[DFT (PBEsol)] monoclinic ordered Hg₀.₅Zn₀.₅S₀.₂₅Te₀.₇₅ [No. 8]: lowest zone-center optical phonon frequency (negative if imaginary) = 21.56 cm⁻¹
[N12] Pt2Ni [I4/mmm]: net magnetization = 0.5 μB per atom